| Crystal | Theory | γ_int [J m⁻²] |
|---|---|---|
| YGa6 on InAlAs2(001) | DFT-r2SCAN | 0.08 |
| Zr2Si on Si(001), with segregated Y | DFT-r2SCAN | 0.33 |
| osmium diboride/boron arsenide (001) interface | DFT-r2SCAN | 1.64 |
| tin/gallium antimonide (110) interface | DFT-r2SCAN | 0.35 |
| Ta on O-terminated diamond(001) | DFT-r2SCAN | -4.35 |
| zinc/gallium nitride (0001) interface | DFT-r2SCAN | 1.16 |
| rhenium diboride/indium phosphide (001) interface | DFT-r2SCAN | 2.35 |
| RhPb2/silicon (110) interface | DFT-r2SCAN | -0.18 |